We ran r2SCAN on ThCo4Sn (F-43m) (remark: the magnetic order is undecided) and found that its magnetic moment is 1.0 μB/atom.
When KLaAl2Si2 (P-3m1) is calculated with r2SCAN, the magnetic moment is 0.0 μB/atom.